ZrCu2Zn [Fm-3m], element: Zn; PBEsol, harmonic; root-mean-square displacement of Zn along one axis at 298 K by PBEsol 0.087 Å
IrZn2 [No. 63], element: Zn; PBEsol, harmonic; root-mean-square displacement of Zn along one axis at 298 K by PBEsol 0.078 Å